{"formula": "cyclo[CH(O)CH2CH2CHCHCH](ads) + O(ads) → cyclo[CCHCH(O)CH2CH2CH](ads) + OH(ads) on Ru(0001)", "xc": "harmonic transition-state theory on optB88-vdW//rev-vdW-DF2", "remark": "the same calculation in rev-vdW-DF2 missed its lab check on barriers", "log10 of the forward rate constant in s⁻¹ (200 °C, per site at unit coverages)": -3.9, "log10 of the forward rate constant in s⁻¹ (300 °C, per site at unit coverages)": -0.9, "log10 of the forward rate constant in s⁻¹ (400 °C, per site at unit coverages)": 1.3, "log10 of the backward rate constant in s⁻¹ (300 °C, per site at unit coverages)": 5.5}
{"formula": "AlHI2* → AlHI* + I* on Mo(110)", "xc": "harmonic transition-state theory on optB88-vdW//rev-vdW-DF2", "remark": "the same calculation in rev-vdW-DF2 missed its lab check on barriers; a bond is so stretched that an adsorbate may be little more than its pieces", "log10 of the forward rate constant in s⁻¹ (200 °C)": 10.9, "log10 of the forward rate constant in s⁻¹ (300 °C)": 11.1, "log10 of the forward rate constant in s⁻¹ (400 °C)": 11.3}